Computed values

At the G0W0 with the Bethe-Salpeter equation (from r2SCAN) level, cesium tetraiodoaluminate in #82 (remark: estimated for the indirect exciton, with the direct one at 4.92 eV) shows a theoretical optical bandgap at the G0W0/BSE level of 4.76 eV. At the hybrid DFT (HSE06) level, Li3NbS4 in #31 shows a theoretical electronic band gap of 1.98 eV.